Computed values

Q: What does transition-state theory on r²SCAN+rVV10 (no better than guessing on published processes) give for the initial uptake of tricarbonyl(trimethylenemethane)ruthenium after the inhibitor butylamine (100 Pa; a layer with a one-molecule gap in each cell wherever it stays) on bare TiN(100) versus amorphous SiO2 with 4.1 OH per nm² (precursor at 10 Pa) (remark: this method missed its lab check on sticking probabilities; first steps on ideal surfaces, not a film's selectivity; one patch of a glass that a learned potential made; the limits are for a further step that takes 1 s or no time; the reference surface relaxed to a lower form; the slab has a lower form; this approach missed its lab check on selectivity; uptake on TiN(100) is rough)?
A: The lower bound of log10 of the TiN(100)-to-SiO₂ uptake-rate ratio at 250 °C is -15.3, the lower bound of log10 of the TiN(100)-to-SiO₂ uptake-rate ratio at 350 °C is -13.0, the upper bound on log10(r_TiN(100)/r_SiO₂) at 250 °C is -13.8 and the upper bound on log10(r_TiN(100)/r_SiO₂) at 350 °C is -9.7.